First-principles data

SrGa₂S₄ in I422, at 600 K | r²SCAN | a-axis κph within one 100 nm crystallite 0.80 W/m-K | phonon thermal conductivity in the b direction inside one 100 nm grain 0.80 W/m-K | lattice thermal conductivity along the c axis within a single 100 nm grain 2.9 W/m-K